| Crystal | Space group | Case | Method | Remark | γ_surf [J/m²] |
|---|---|---|---|---|---|
| rhombohedral Cu4Co (10-11) surface | R-3m | slab thickness = 8.6 Å | r2SCAN | - | 1.94 |
| ZrTiN | C2/m | (010) surface, 6.3 Å film | PET-OMat-S (machine-learned potential) | - | 2.04 |
| tetragonal GaNbHf2 (110) surface | P4/mmm | slab thickness = 9.7 Å | r2SCAN | - | 1.93 |
| monoclinic CdMgTe2 (010) surface | Cm | slab thickness = 9.2 Å | HSE06 | - | 0.28 |
| Nb3B2 | P4/mbm | (101) surface, 4.3 Å film | BEEF-vdW | doubtful: it includes the strain energy of another functional's geometry | 3.38 |
| cubic AlAgYLa (110) surface | F-43m | slab thickness = 10.4 Å | PET-OMAD-S (machine-learned potential) | - | 0.82 |
| Pd5Ag4Zn | P4/mmm | (110) surface, 4.0 Å film | HSE06 | doubtful: it includes the strain energy of another functional's geometry | 1.15 |
| tetragonal VNbTi (110) surface | P4/nmm | slab thickness = 6.7 Å | r2SCAN | - | 2.19 |
| orthorhombic CdZn2Te3 (100) surface | Cmc21 | slab thickness = 19.7 Å | optB86b-vdW | doubtful: it includes the strain energy of another functional's geometry | 0.36 |
| cubic Pd2P (111) surface | Fm-3m | slab thickness = 13.0 Å | HSE06 | doubtful: it includes the strain energy of another functional's geometry | 0.62 |
| rhombohedral Al2Co2Ti (11-20) surface | R3m | slab thickness = 4.1 Å | PBEsol | doubtful: the cells may differ in a second way, such as a distortion that only some of them made, so their differences needn't come from the stated change | 1.90 |
| rhombohedral AcNaPo2 (10-10) surface | R-3m | slab thickness = 8.3 Å | optPBE-vdW | doubtful: it includes the strain energy of another functional's geometry | 0.67 |
| orthorhombic Cu2BaSe2 (001) surface | Pnma | slab thickness = 16.0 Å | PBEsol | - | 0.69 |
| BaPdO3 | C2/m | (100) surface, 9.7 Å film | PBEsol | - | 0.44 |
| vacancy-ordered double perovskite TiK2Cl6 (111) surface | - | slab thickness = 11.2 Å | SevenNet-l3i5 (machine-learned potential) | - | 0.04 |
| tetragonal Ni2Mo (001) surface | I4/mmm | slab thickness = 5.4 Å | r2SCAN | - | 2.36 |
| tetragonal AgZrHfMg (110) surface | P4mm | slab thickness = 8.9 Å | r2SCAN | - | 1.60 |
| barite (BaSO4) | - | (001)-oriented surface, slab thickness = 10.7 Å | SevenNet-0+D3(BJ) (machine-learned potential) | - | 0.51 |
| hexagonal PdMg3 (11-20) surface | P63/mmc | slab thickness = 11.5 Å | r2SCAN | - | 0.95 |
| Co4Pt3Ni | Immm | (010) surface, 9.3 Å film | HISS | doubtful: it includes the strain energy of another functional's geometry | 1.75 |
| monoclinic ZnTi8Sb2 (110) surface | C2/m | slab thickness = 7.8 Å | PET-MAD-S 1.6 (machine-learned potential) | - | 1.90 |
| monoclinic Ba2N2F (010) surface | C2/c | slab thickness = 6.2 Å | r2SCAN+SOC | doubtful: it includes the strain energy of another functional's geometry | 0.65 |
| SrPdAgSi2 | I-4m2 | (100) surface, 6.5 Å film | PET-OMat-S (machine-learned potential) | - | 0.84 |
| orthorhombic Mg3SSe2 (100) surface | Immm | slab thickness = 9.5 Å | LDA | doubtful: it includes the strain energy of another functional's geometry | 0.99 |